First-principles data

Task: estimate the r²SCAN result for Sr2MgCu3Sb4 (P-4m2).
Answer: electrons per atom (filled shells, Cu 3d) 9.8, band centre from the Fermi level (filled shells, Cu 3d) -3.27 eV, electrons per atom (filled shells, Sb 5s) 1.8, band centre from the Fermi level (filled shells, Sb 5s) -9.82 eV, electrons per atom (filled shells, Sb 5p) 4.3 and band centre from the Fermi level (filled shells, Sb 5p) -3.29 eV

Task: estimate the r2SCAN+U+rVV10 shifted to the HSE06 gap result for V(NH3)3F3 (P21/c).
Answer: refractive index at 589 nm (at 42° from c) 1.52, refractive index at 589 nm (along b) 1.52 and refractive index at 589 nm (at 41° from a) 1.54

Task: estimate the r2SCAN+rVV10 result for C26H22N6 (P-1).
Answer: energy of formation 0.01 eV per atom

Task: estimate the r2SCAN+rVV10 result for Cs6ScS4 (P63mc).
Answer: energy of formation -1.47 eV per atom

Task: estimate the r²SCAN result for gamma-titanium aluminide.
Answer: shear modulus 76.3 GPa, Young's modulus 187 GPa, Poisson ratio 0.23, density 3.86 g/cm³, hydrostatic bulk modulus 115 GPa and universal anisotropy index 0.95
Experimentally, TiAl (γ, P4/mmm) has a shear modulus of 75.7 GPa (298 K), a Young's modulus of 175 GPa, a Poisson's ratio of 0.238, a density of 3.7 g/cm³ and a bulk modulus of 111 GPa.

Task: estimate the r2SCAN+rVV10 shifted to the HSE06 gap result for Cs2CoSe2 (Ibam).
Answer: refractive index at long wavelengths 2.02, electronic permittivity 4.06, refractive index at 589 nm 2.10, birefringence at long wavelengths 0.150, birefringence at 589 nm 0.199 and Abbe number 15

Task: estimate the r²SCAN result for Rh5Ge3 (Pbam).
Answer: resistivity times mean free path along worst axis 29.4 ×10⁻¹⁶ Ω m²

Q: What does r2SCAN+U give for Mn2ZrF8 (I-4)?
A: The electrons per atom (filled shells, Mn 3d) is 5.1, the band centre from the valence band top (filled shells, Mn 3d) is -1.53 eV, the electrons per atom (filled shells, Zr 4d) is 1.5, the band centre from the valence band top (filled shells, Zr 4d) is -5.42 eV, the electrons per atom (filled shells, F 2p) is 5.6 and the band centre from the valence band top (filled shells, F 2p) is -4.19 eV.

Task: estimate the r2SCAN+rVV10 result for CsKO (R3m).
Answer: hole mass (in the ab plane) 3.8 m_e and hole mass (along c) 17 m_e

Task: estimate the r²SCAN result for MnFe2CuN (P4/mmm).
Answer: permittivity at 633 nm (ε1) 4.0 and permittivity at 633 nm (ε2) 19

Q: What does HSE06 give for Mg2(Se2O5)(SeO3) (P-1)?
A: The calculated band gap is 5.23 eV.

Q: What does r²SCAN give for ScZrP (P-62m)?
A: The shear modulus is 87.2 GPa, the Young's modulus is 213 GPa, the Poisson ratio is 0.22, the density is 5.08 g/cm³, the hydrostatic bulk modulus is 127 GPa and the universal anisotropy index is 0.14.

Q: What does r²SCAN give for FePd2Pt (P4/mmm)?
A: The mean Bader charge (Fe) is 0.92 e, the mean Bader charge (Pd) is -0.17 e and the mean Bader charge (Pt) is -0.58 e.

Q: What does r2SCAN+rVV10 give for C7H8O9PbS (P-1)?
A: The elastic constant (C44) is 15.8 GPa, the elastic constant (C55) is 9.2 GPa, the elastic constant (C66) is 21.3 GPa, the elastic constant (C14) is 1.8 GPa, the elastic constant (C15) is -2.6 GPa and the elastic constant (C16) is -7.4 GPa.

Q: What does r2SCAN+rVV10 give for Tl2Bi2SnO6 (P-3)?
A: The volume is 19.0 Å³ per atom.

Q: What does r²SCAN give for Sc2ZnGa9 (P4/mmm)?
A: The electrons per atom (filled shells, Ga 4p) is 2.1 and the band centre from the Fermi level (filled shells, Ga 4p) is -4.15 eV.

Q: What does r²SCAN give for MoRh2Ir (Ama2)?
A: The unscreened plasma energy of free electrons is 4.82 eV, the least unscreened plasma energy over polarisations is 4.43 eV, the lowest plasmon is 10.23 eV, the sunlight absorbed by an opaque piece is 33 %, the daylight through a 10 nm film is 7 % and the width of hyperbolic range is 0.00 eV.

Task: estimate the r²SCAN result for Ti8FeAu3 (P4/mmm).
Answer: states at Fermi level with spin-orbit coupling 0.49 per eV per atom

Task: estimate the r²SCAN result for WMo4 (I4/m).
Answer: colour CIELAB (L*) 81, colour CIELAB (a*) 1, colour CIELAB (b*) -1 and colour CIELAB (C*) 1

Task: estimate the r2SCAN+rVV10 result for Sn6As2Te3Se (C2/m).
Answer: wavelength (dip in reflectance) 480 nm and reflectance (dip in reflectance) 70 %

Task: estimate the r²SCAN result for Ba2LaIr3O12 (R-3m).
Answer: net moment 0.00 μB per atom

Q: What does HSE06 give for MnBr4 (P2/c)?
A: The calculated band gap is 0.50 eV.

Q: What does r2SCAN+U give for NaVO(PO4) (P21/c)?
A: The electron mass (along c) is 0.99 m_e and the electron mass (normal to the bc plane) is 41 m_e.

Task: estimate the r2SCAN+U shifted to the HSE06 gap result for SrCa3Mn3TiO12 (Amm2).
Answer: calculated onset above band gap 0.58 eV, onset of direct absorption at 10 per μm 2.89 eV, direct absorption at 589 nm 0.0056 per μm and efficiency of an ideal solar cell 0.5 μm thick by direct absorption 9.5 %

Task: estimate the r²SCAN result for V2Ni6Ir (C2/m).
Answer: colour CIELAB (L*) 86, colour CIELAB (a*) -1, colour CIELAB (b*) 0.00 and colour CIELAB (C*) 1

Task: estimate the r²SCAN result for MgNi5Al6 (Cmmm).
Answer: volume 12.5 Å³ per atom

Q: What does r²SCAN give for Ca3Pd2As4 (C2/m)?
A: The reflectance (450 nm) is 41 %, the reflectance (550 nm) is 43 %, the reflectance (633 nm) is 41 % and the reflectance (650 nm) is 40 %.

Q: What does r²SCAN give for CsRbTiF6 (P312)?
A: The quadrupole coupling size (Rb) is 21.7 MHz, the highest NQR line (Rb) is 10.8 MHz, the field gradient Vzz (Ti) is 0.52 ×10²¹ V/m², the field gradient's asymmetry (Ti) is 0.00, the quadrupole coupling size (Ti) is 3.13 MHz and the highest NQR line (Ti) is 0.671 MHz.

Q: What does r2SCAN+U give for Ag4NiTeO6 (P-1)?
A: The effective density of valence states at 300 K is 2.1e+20 per cm³, the distance to the next valence band of its spin is 0.02 eV and the distance to the valence top of the other spin is 0.12 eV.

Q: What does HSE06 give for Cs2Li14Pb3O14 (Immm)?
A: The calculated band gap is 3.39 eV.

Q: What does r²SCAN give for V3Rh3Pd2 (Pmmm)?
A: The energy of formation is -0.32 eV per atom.

Task: estimate the r2SCAN+rVV10 result for Fr2P2S6 (Immm).
Answer: mean Bader basin volume (Fr) 40.6 Å³, mean Bader basin volume (P) 10.3 Å³ and mean Bader basin volume (S) 34.0 Å³